crystal; space group; theory; remark; result
Bi6O8Te; No. 148; PBEsol+D3(BJ); -; calculated smallest direct gap 1.832 eV
SnMoS2Te2; No. 164; GGA-PBEsol; -; calculated bandgap 0.00 eV
CrZr2N; No. 194; PET-OMat-S (machine-learned potential); not the ground state; formation energy per atom -0.65 eV atom⁻¹
LiO2F; P42/ncm; HSE06+D3(BJ); -; calculated smallest direct gap 3.711 eV